First-principles data

- strontium niobium arsenide SrNb2As2 [I4/mmm, No. 139]: r2SCAN meta-GGA field gradient Vzz (Sr) -4.05 ×10²¹ V/m², field gradient's asymmetry (Sr) 0.00, quadrupole coupling size (Sr) 29.9 MHz, highest NQR line (Sr) 4.98 MHz, field gradient Vzz (Nb) 7.12 ×10²¹ V/m², field gradient's asymmetry (Nb) 0.00
- yttrium carbide Y3C [Immm, No. 71]: r2SCAN+rVV10 shear modulus 38.6 GPa, Young's modulus 95.0 GPa, Poisson ratio 0.23, density 4.49 g/cm³, hydrostatic bulk modulus 57.7 GPa, universal anisotropy index 1.2